DFT results

Q: What does DFT (PBE) give for Ag3 Co2 Cu11 (P3m1, no. 156)?
A: The density of states within about 0.4 eV of the Fermi energy is 0.655 states/eV per atom and the maximum local spin moment is 0.001 μB.

Task: estimate the PET-OMat-S+D3(BJ) (machine-learned potential) result for Mg2 N4 Si1 Sn1 (I-4, no. 82) (at a pressure of 4 GPa).
Answer: volume 12 Å³ per atom

Q: What does rev-vdW-DF2 give for Ge2 Sb1 Sc1 Te5 (P3m1, no. 156)?
A: The volume is 29 Å³ per atom.

Task: estimate the EAM (force field) result for Co1 Fe2 Pd1 (P4/mmm, no. 123) (under uniaxial strain of -0.8% in the [100] direction).
Answer: strain energy 0.118 meV per atom and uniaxial stress σ (positive in tension) -0.435 GPa

Task: estimate the WC result for NiPt6Ge (P4/mmm).
Answer: density of states within about 0.4 eV of the Fermi energy 1.163 states/eV per atom

Q: What does r2SCAN meta-GGA give for Sn1 Te4 W1 (P3m1, no. 156) (remark: doubtful: it includes the strain energy of another functional's geometry)?
A: The formation energy per atom is 0.1 eV per atom.

Q: What does DFT (PBEsol) give for O6 Ru1 Sr2 Zr1 (I4/m, no. 87) (+1.5% biaxial strain parallel to (001))?
A: The density of states within about 0.2 eV of the Fermi energy is 0.272 states/eV per atom, the spin polarization near E_F is -95.49 %, the maximum local spin moment is 1.057 μB, the strain energy is 5.608 meV per atom and the avg. in-plane stress (+ = tension) is 4.785 GPa.

Task: estimate the PBE+U result for Fe2 O7 Tc2 (I4_1/amd, no. 141).
Answer: maximum local spin moment 3.760 μB